monoclinic BaPbO3 (space group C2/m) was studied in DFT-PBEsol (remark: without LO-TO splitting), where its maximum zone-center phonon frequency (no LO-TO splitting) equals 541 cm⁻¹.